{"compound": "ZnBe₃Se₄", "space_group": "I4̄2m", "method": "r2SCAN+rVV10", "shear modulus μ [GPa]": 48, "E-modulus [GPa]": 120}